Calculations on a (110) slab of W-Mo compound W₅Mo (C2/m, No. 12) (9.0 Å film) with PET-OMat-S (machine-learned potential) yield a surface energy per unit area of 3.5 J/m². Calculations on the Se_Ge defect in orthorhombic copper metagermanate (12.5% Se) with PBEsol+SOC (remark: not the ground state; doubtful: the moment doesn't fit the electron count, so bands are partly filled on this k-mesh) yield a net spin magnetisation per cell of 4.774 μB, a largest on-site spin moment of 0.535 μB and a maximum absolute m_orb over all atomic sites of 0.052 μB. With HSE06 hybrid DFT, we obtain for a (110) slab of Zr-Ru-Fe-Sn compound ZrRuFeSn (F4̄3m, No. 216) (8.9 Å film) a magnetic moment per atom of 0.6 μ_B/atom. Calculations on V3Ir5 (Amm2) with MS1 yield a volume per atom of 13 Å^3/atom.